First-principles data

At the GFN1-xTB (tight binding) level, InGa3Al2P2As4 (P1) shows an energy measured from that of the P1 ordering with an unlike-pair fraction of 50% of 2.820 meV atom⁻¹.